First-principles data

## NiCoSi4 [R-3m, no. 166]
r²SCAN results
r2SCAN resistivity of a square wire of width 8 nm at 300 K: 19.8 micro-ohm cm

## CaCu5-type Cu5La [P6/mmm, no. 191]
r²SCAN results
r2SCAN resistivity of a square wire of width 8 nm at 300 K: 19.3 micro-ohm cm

## Ti4SiN3 [P6_3/mmc, no. 194]
r²SCAN results
r2SCAN resistivity of a square wire of width 8 nm at 300 K: 47.7 micro-ohm cm

## Au2SrGe2 [I4/mmm, no. 139]
r²SCAN results
r2SCAN resistivity of a square wire of width 8 nm at 300 K: 26.2 micro-ohm cm

## Ga3Ir4Th2 [Cmce, no. 64]
r²SCAN results
r2SCAN resistivity of a square wire of width 8 nm at 300 K: 93.0 micro-ohm cm

## cubic Laves phase Al2La [Fd-3m, no. 227]
r²SCAN results
r2SCAN resistivity of a square wire of width 8 nm at 300 K: 72.6 micro-ohm cm

## Ti4CdN3 [P6_3/mmc, no. 194]
r²SCAN results
r2SCAN resistivity of a square wire of width 8 nm at 300 K: 54.5 micro-ohm cm

## Zr2YN3 [P-3m1, no. 164]
r²SCAN results
r2SCAN resistivity of a square wire of width 8 nm at 300 K: 30.0 micro-ohm cm